DFT results

Formula & Symmetry & System & Theory & Remark & Electron affinity (EA) [eV] & experiment \\
\hline
monoclinic HfZrSn2S8 & Pm, #6 & 2D form, 1-layer-thick film & rev-vdW-DF2 & - & 5.50 & - \\
hexagonal InGaS2 & P63mc, #186 & 2D form, 2-layer & DFT (LDA) & doubtful & 4.28 & - \\
As & Cmce & sheet, 2 layers & DFT-r2SCAN & - & 4.11 & - \\
HfSiC2 & P3m1 & (11-20) surface, 8.3 Å film & DFT-PBE & - & 2.90 & - \\
trigonal SiGe & P3m1, #156 & (11-20)-oriented surface, 4.0 Å thick hydrogen-passivated film & RPBE & - & 2.69 & - \\
defect stannite zinc indium selenide & - & (101)-oriented surface, film thickness 10.5 Å & DFT-PBE & - & 4.72 & - \\
monoclinic In3TeSeS & Cm, #8 & 2D form, 1-layer-thick film & r²SCAN+D4 & - & 4.13 & - \\
rhombohedral CdZrN2 & R-3m, #166 & (10-10)-oriented surface, film thickness 3.8 Å & DFT-PBEsol & - & 4.34 & - \\
delafossite copper indium oxide & R-3m, #166 & (11-20)-oriented surface, film thickness 8.3 Å & r²SCANh & - & 3.72 & - \\
rhombohedral MgZnO2 & R-3m, #166 & (11-20)-oriented surface, film thickness 9.0 Å & DFT-PBEsol & - & 3.69 & - \\
BiSbTe3 & P2/m & sheet, 2 layers & SCAN & - & 4.42 & - \\
MgZn4S5 & - & slab cut parallel to the (11-20) plane, film thickness ~8 Å, plane indexed on the ordered lattice, Te replacing the outermost S atoms & PBE+D3(BJ) & - & 3.33 & - \\
H-lanthanum borate & P21/m, #11 & (010)-oriented surface, film thickness 5.1 Å & HSE06@PBE & - & 1.85 & - \\
trigonal Ga2TeSe & P3m1, #156 & 2D form, 4-layer & DFT (LDA) & doubtful & 5.07 & - \\
beta-gallium(II) sulfide & P63/mmc, #194 & 2D form, 4-layer & PBE+D3 & - & 3.88 & - \\
stishovite (SiO2) & P42/mnm & (100) surface, 10.5 Å film & r²SCAN+rVV10 & - & 3.64 & SiO2 (amorphous): electron affinity = 0.9 eV (300 K, approximate) \\
orthorhombic Ge2PBr & Pmn21, #31 & 2D form, 2-layer & rev-vdW-DF2 & - & 4.51 & - \\
tetragonal Si5C2Ge3 & I-4m2, #119 & (100)-oriented surface, film thickness 3.6 Å & DFT-PBE & - & 4.30 & - \\
monoclinic La2YLuO6 & Cm, #8 & (010)-oriented surface, film thickness 5.7 Å & DFT-PBE & - & 1.44 & - \\
germanium telluride & - & slab cut parallel to the (11-20) plane, ~8 Å thick, outermost Ge replaced by Pb & DFT-PBE & - & 3.63 & - \\
MgHgSeTe & R3m & (11-20) surface, 4.4 Å film & DFT-PBEsol & - & 3.56 & - \\
YNbO4 & P2/c & (001) surface, 7.9 Å film & PW91 & - & 3.55 & - \\
rhombohedral TaNbMo2O11 & R3m, #160 & 2D form, 2-layer & PBE+D3(BJ) & doubtful & 6.41 & - \\
orthorhombic MgHf2O5 & Cmcm, #63 & (001)-oriented surface, film thickness 15.5 Å & DFT-PBE & - & 1.64 & - \\
germanium selenide & - & 2D form & DFT-PBE & - & 3.39 & - \\
tetragonal K2Na3Cl5 & I4/mmm, #139 & (100)-oriented surface, film thickness 4.2 Å & DFT-r2SCAN & - & 1.21 & - \\
Sn3Te2 & P21/m & (010) surface, 6.0 Å film & DFT-PBEsol & - & 4.16 & - \\
wurtzite gallium phosphide & - & (11-20)-oriented surface, film thickness 5.8 Å & HSE06@PBE & - & 4.29 & GaP (F-43m): electron affinity = 3.7 eV \\
wurtzite InN & P63mc & (11-20) surface, 7.0 Å film & PBE+D4 & - & 4.75 & InN (P63mc): electron affinity = 5.8 eV (approximate value) \\
chalcopyrite-type CuPN2 & - & (110)-oriented surface, film thickness 7.7 Å & DFT-r2SCAN & - & 4.05 & - \\
rutile tin dioxide & P42/mnm, #136 & (100)-oriented surface, film thickness 9.7 Å & DFT-HSE06 & - & 6.33 & SnO2 (P42/mnm): electron affinity = 4.8 eV \\
rhombohedral GaAlPSb & R3m, #160 & (11-20)-oriented surface, film thickness 8.2 Å & rSCAN & - & 4.19 & - \\